First-principles data

- MgPb2S3 (space group Immm): r2SCAN+rVV10 E_f -1.01 eV per atom
- niobium vanadium selenide (NbVSe4) (space group C2/m, no. 12): r2SCAN+D3(BJ) E_f -0.92 eV per atom
- Hf7ZrC4S2O2 (space group Pm): r2SCAN E_f -1.72 eV per atom
- Ag2ClI (space group I-42d, no. 122): r2SCAN E_f -0.50 eV per atom
- NiMn5Pd2Pt4Fe4 (space group P2/m, no. 10): r2SCAN (remark: not the ground state; doubtful: it relaxed to a cell whose proportions differ from the given one's by over 8%) E_f -0.32 eV per atom
- HfZr2S3Se3 (space group Cm): BEEF-vdW (remark: doubtful: it includes the strain energy of another functional's geometry) E_f -1.47 eV per atom
- tungsten telluride (W3Te4) (space group R-3, no. 148): r2SCAN+rVV10 (remark: doubtful: it includes the strain energy of another functional's geometry) E_f -0.05 eV per atom
- manganese cobalt gold nitride (Mn2Co4Au2N) (space group I4/mmm, no. 139): OFR2 (remark: doubtful: it includes the strain energy of another functional's geometry) E_f -0.07 eV per atom
- sodium lithium silver chloride (NaLiAg4Cl6) (space group Cmmm, no. 65): LDA E_f -0.99 eV per atom
- PtNb2Te6 (space group C2/m): HSE06 (remark: doubtful: it includes the strain energy of another functional's geometry) E_f -0.53 eV per atom
- Co-Pd-Ni compound CoPdNi (space group C2/m, no. 12): HSE06 (remark: doubtful: it includes the strain energy of another functional's geometry) E_f -0.20 eV per atom
- Sc2AsPO8 (space group Amm2, no. 38): PBEsol E_f -2.62 eV per atom